Computed values

Bi4Sb2Te9 [P-1, triclinic], Ge(Sb), 1 in 4 by vdW-DF-cx (remark: doubtful: it includes the strain energy of another functional's geometry) => ΔE_sub 0.2 eV
MgZnO2 [P3m1], N substituting for O (site 6 of 6), 1 in 18 by GGA-PBE (remark: doubtful: it includes the strain energy of another functional's geometry) => ΔE_sub 4.5 eV
Ga4TeSeS2 [P3m1, trigonal], Si(Ga) (site 4 of 4), 1 in 16 by PBE+D3(BJ) (remark: doubtful) => ΔE_sub 1.4 eV
Hf2TiN3 [P2/m, monoclinic], O(N) (site 4 of 4), 1 in 12 by GGA-PBE => ΔE_sub -1.6 eV
L12 Pt3In [Pm-3m], Cd substituting for In, 1 in 8 by LAK (remark: doubtful: it includes the strain energy of another functional's geometry) => ΔE_sub 0.8 eV
Cd2HgZnSe4 [P1, triclinic], Ag(Hg), 1 in 4 by r2SCAN meta-GGA (remark: doubtful: it includes the strain energy of another functional's geometry) => ΔE_sub 0.9 eV
Hf2AuCuSi4 [P-4m2, tetragonal], Ag(Cu), 1 in 4 by AM05 (remark: doubtful: it includes the strain energy of another functional's geometry) => ΔE_sub 0.8 eV
Ti4CN [Cmmm], W substituting for Ti (next to 2 C and 1 N), 1 in 16 by GGA-PBEsol => ΔE_sub 0.6 eV
RbMgBO3 [P63/mmc, hexagonal], Ge(B), 1 in 6 by PBEsol+D3(BJ) (remark: doubtful: it includes the strain energy of another functional's geometry) => ΔE_sub 4.1 eV
α-cristobalite germania [P41212, tetragonal], Al(Ge), 1 in 8 by PET-OMat-S+D3(BJ) (machine-learned potential) => ΔE_sub -1.0 eV
Al2Se3 [R3], As substituting for Se (site 2 of 4), 1 in 24 by GGA-PBEsol => ΔE_sub 1.1 eV
rammelsbergite (nickel diarsenide), Co(Ni), 1 in 8 by r2SCAN meta-GGA => ΔE_sub 0.0 eV
ZnSnO3 (zinc metastannate) [R3c, rhombohedral], Sb(Zn), 1 in 8 by GGA-PBEsol (remark: doubtful: it includes the strain energy of another functional's geometry) => ΔE_sub 2.6 eV
ordered Si2.5Ge1.5C [Cm, monoclinic], In(Si) (site 2 of 5), 1 in 15 by MACE-MPA-0 (machine-learned potential) => ΔE_sub -0.4 eV
Ga2TeSe [R3m], Cl substituting for Se, under -1.2% of biaxial strain in the (0001) plane (on the ordered crystal's own axes), 1 in 7 by PET-OMat-S+D3(BJ) (machine-learned potential) => ΔE_sub -0.1 eV
Hf4CN2 [I-4m2, tetragonal], Sn(Hf) (4-fold site), 1 in 20 by r2SCAN meta-GGA => ΔE_sub 3.9 eV
tellurium-I, Sb(Te), 1 in 27 by DFT-LDA (remark: doubtful: it includes the strain energy of another functional's geometry) => ΔE_sub -0.1 eV
TiMoAl10 [R-3], Sn substituting for Al (next to 9 Al and 3 Ti), 1 in 40 by GGA-PBE => ΔE_sub 0.7 eV
LiPF6 (lithium hexafluorophosphate) [R-3, rhombohedral], Sb(P), 1 in 4 by DFT-LDA (remark: doubtful: it includes the strain energy of another functional's geometry) => ΔE_sub 2.0 eV
ordered Ga0.2Al0.8As [Cm, monoclinic], Si(As) (next to 3 Al and 1 Ga), 1 in 15 by WC (remark: doubtful: it includes the strain energy of another functional's geometry) => ΔE_sub 1.9 eV
SnPtSe4 [P2/m, monoclinic], As(Se) (next to 1 Pt and 2 Sn), 1 in 16 by GGA-PBEsol (remark: doubtful: it includes the strain energy of another functional's geometry) => ΔE_sub 0.9 eV
B11 TiAu [P4/nmm, tetragonal], Nb(Ti), 1 in 16 by PET-OMat-S (machine-learned potential) => ΔE_sub 0.5 eV
CrCl3, Mg substituting for Cr in a sheet, 1 in 8 by GGA-PBE => ΔE_sub -0.9 eV
α-antimony(III) telluride, Cd(Sb), 1 in 14 by rev-vdW-DF2 => ΔE_sub -0.2 eV
TaMoS2Se2 [P3m1, trigonal], As(S) (next to 3 Mo), under -1.5% of biaxial strain in the (0001) plane, 1 in 8 by MACE-MPA-0 (machine-learned potential) (remark: doubtful: it includes the strain energy of another functional's geometry) => ΔE_sub 1.4 eV
WGeSi [C2/m, monoclinic], In(Ge), 1 in 12 by r2SCAN meta-GGA => ΔE_sub 1.1 eV
ordered Ga0.25Al0.75N [P3m1, trigonal], Ge(Ga), 1 in 4 by r2SCAN meta-GGA => ΔE_sub 3.2 eV
Sc2InN3 [P-3m1, trigonal], Si(In), under +3% of biaxial strain in the (0001) plane ({111} on the underlying cubic axes), 1 in 4 by revPBE (remark: doubtful: it includes the strain energy of another functional's geometry) => ΔE_sub 0.0 eV
HfZr2Se6 [P-1], Bi substituting for Hf, 1 in 4 by PET-MAD-S 1.6+D3(BJ) (machine-learned potential) => ΔE_sub 4.2 eV
InAlN2 [P3m1], O substituting for N (next to 3 Al and 1 In), 1 in 18 by GGA-PBEsol => ΔE_sub -1.5 eV
AgAl3 [Cmmm, orthorhombic], Pb(Al) (next to 4 Ag and 8 Al), 1 in 24 by GGA-PBEsol => ΔE_sub 1.2 eV
Sr2PH [P3m1, trigonal], Ca(Sr) (6-fold site), 1 in 18 by MACE-MPA-0 (machine-learned potential) => ΔE_sub 0.2 eV